{"compound": "Sc3Cd3CN", "space_group": "P3m1", "method": "r2SCAN+rVV10", "net moment [μB per atom]": 0.00}
{"compound": "rhombohedral PbZnF6", "space_group": "R-3", "method": "r2SCAN+rVV10", "energy of formation [eV per atom]": -2.32}